First-principles data

Compound  Symmetry  System  Theory  Remark  Isotropic hyperfine coupling constant of ¹⁷⁷Hf [MHz]  ¹⁷⁷Hf dipolar HFC A_dip (A∥ = A_iso + 2A_dip) [MHz]
orthorhombic HfO2  Pca21  zirconium–oxygen defect pair (Zr_Hf–O_i), charge -1, spin 1/2, about C1 symmetry, nucleus: Hf with 8 O at 2.02 to 2.88 Å, 2.88 Å from the atom with the most spin  PBEsol on HSE06 geometries  this charge is never the stable one; the electron may be partly the host's own; the isotropic part lacks core polarization  -4.10  -0.24